DFT results

## an O vacancy in amorphous In-Zn oxide (In:Zn = 2:1), 168-atom sample no. 3
HSE06 + transition-state theory with r²SCAN prefactors results
remark: a learned potential made the glass; not checked against measurements; corrected for the glass's own relaxation; a lower path may be missing
log10(D [cm²/s]) (q = +2, T = 100 °C): -17.3
log10(D [cm²/s]) (q = +2, T = 200 °C): -13.7
log10(D [cm²/s]) (q = +2, T = 300 °C): -11.5
log10(D [cm²/s]) (q = +2, T = 400 °C): -10.0

## bilayer of GaSe-type GaInS2 (S-In-Ga-S from the bottom) on SnS2 in AbC BccB stacking, sites lettered from the bottom, anions in capitals, strained to a common lattice
rev-vdW-DF2 results
remark: not checked against measurements
valence band edge referenced to the upper vacuum level: -6.265 eV
E_C − E_vac,top: -5.137 eV